DFT results

## (130) As2 Ca2 Zn1 surface in Cmc2_1, No. 36
DFT (r2SCAN) results
surface energy: 0.74 J/m2

## (001) Ca7 O24 Sn1 Ti8 surface in I-4m2, No. 119
DFT (r2SCAN) results
surface energy: 1.08 J/m2

## (122) Pt3 Rh13 surface in Amm2, No. 38
DFT (r2SCAN) results
surface energy: 2.40 J/m2

## cesium aluminate (CsAlO2) in Fd-3m, No. 227, (110)-oriented surface
DFT (r2SCAN) results
surface energy: 1.05 J/m2

## GdMoO4F in P21/c, (110) surface
DFT (r2SCAN) results
surface energy: 0.58 J/m2

## (311) Cu1 Hf2 Si2 surface in C2/m, No. 12
DFT (r2SCAN) results
surface energy: 2.04 J/m2

## (101) B3 Fe1 Mo4 surface in I4/mcm, No. 140
DFT (r2SCAN) results
surface energy: 3.37 J/m2

## TiBe8Sn7As12P4 in P1, (210) surface
DFT (r2SCAN) results
surface energy: 0.87 J/m2

## (111) Ti1 V4 W1 surface in F-43m, No. 216
DFT (r2SCAN) results
surface energy: 2.70 J/m2

## YSnGe in Cmcm, (151) surface
DFT (r2SCAN) results
surface energy: 0.89 J/m2

## (10-1) N6 O2 S1 surface in C2/c, No. 15
r2SCAN+rVV10 results
surface energy: 0.12 J/m2

## (111) Nb36 Os1 Si23 surface in Pmm2, No. 25
DFT (r2SCAN) results
surface energy: 2.39 J/m2

## (211) Ge1 Si3 surface in P-4m2, No. 115
DFT (r2SCAN) results
surface energy: 1.40 J/m2

## (21-32) Al2 Mo1 Ti3 surface in P-3m1, No. 164
DFT (r2SCAN) results
surface energy: 2.47 J/m2

## (211) Ga2 Pd1 Zr1 surface in Pnma, No. 62
DFT (r2SCAN) results
surface energy: 1.51 J/m2

## (10-10) Hf1 P3 Rh6 Si1 surface in P-6, No. 174
DFT (r2SCAN) results
surface energy: 1.64 J/m2

## SnTaNbO6 in Cc, (010) surface
DFT (r2SCAN) results
surface energy: 0.93 J/m2

## (101) alpha-BaAl2Ge2 surface
DFT (r2SCAN) results
surface energy: 0.82 J/m2

## (010) Lu7 Ni2 Te2 surface in Imm2, No. 44, without spin polarization
DFT (PBEsol) results
surface energy: 0.96 J/m2

## Zr4Ti3 in P63/m, (11-20) surface
DFT (r2SCAN) results
surface energy: 1.89 J/m2

## Hf6PtSn2 in P-62m, (21-30) surface
DFT (r2SCAN) results
surface energy: 1.93 J/m2

## silver gallium telluride (AgGaTe2) in P-4m2, No. 115, (100)-oriented surface
r2SCAN+rVV10 results
remark: perhaps lowered by a distortion
surface energy: 0.47 J/m2

## (10-11) AlB2-type zirconium diboride surface in P6/mmm, No. 191
DFT (LDA) results
surface energy: 3.34 J/m2

## (20-21) Hf1 Mn6 Sn6 surface in P6/mmm, No. 191
RPBE results
surface energy: 1.02 J/m2